Crystal & Space group & Case & Method & Defect formation energy [eV] \\
\hline
Zr8Bi & I4/mmm & neutral zirconium vacancy (V_Zr) (next to 1 Bi and 11 Zr), Zr-rich case, periodic cell with 27 atoms & PBEsol & 2.30 \\